With DFT-r2SCAN, we obtain for an O atom (bonded to 1 Ga and 2 Zn; 3.41 Å from the defect) at an O vacancy holding one H (charge -1; as H on metal; the missing O was bonded to 2 Ga and 1 Zn; nearest metals Ga at 1.8 Å, Ga at 1.9 Å, Zn at 2.4 Å, Zn at 3.1 Å and Zn at 3.3 Å) in amorphous InGaZnO4 with a low mass density of 5.24 g cm⁻³ (remark: not checked against measurements; a learned potential made the glass; metals trap two of the electrons, and in HSE06 such forms are almost never as stable as charge +1; without the cell's charged background, about 0.2 eV higher per unit of positive charge; with the core hole its sign may differ) an O 1s XPS binding energy shift (initial-state approximation) referenced to the mean of all O sites in the defect-free film of -0.31 eV and a defect-induced initial-state shift in the O 1s binding energy of the same atom of 0.24 eV.